{"compound": "Sc₆PdIn₂", "space_group": "P6̄2m", "method": "DFT (r2SCAN)", "ħω_p (intraband, unscreened) [eV]": 2.86, "smallest principal value of unscreened ħω_p [eV]": 1.50, "position of the lowest plasmon resonance [eV]": 12.74, "plasmonic quality factor −ε1/ε2 at 633 nm": 0.03, "total solar absorptance of an opaque surface [%]": 48, "T_lum (film thickness 10 nm) [%]": 34}
{"compound": "Nb5Ir4Ga", "space_group": "P4/mmm", "method": "DFT (r2SCAN)", "theoretical bandgap [eV]": 0.00}
{"compound": "NbZnGaAl", "space_group": "I4̄m2", "method": "DFT (r2SCAN)", "V/N [Å^3/atom]": 15.7}
{"compound": "Y₂Ta₄Al₃N₃", "space_group": "C2/c", "method": "DFT (r2SCAN)", "mean Y Bader volume [Å3]": 14.6, "mean Ta Bader volume [Å3]": 16.4, "mean Al Bader volume [Å3]": 18.7, "mean N Bader volume [Å3]": 11.1}